Calculated properties

gaseous PbI2⁺, doublet, rearranged, cation of: lead diiodide by ωB97X-D3(BJ) => shortest Pb–I distance 2.793 Å, I-Pb-I bond angle 69 deg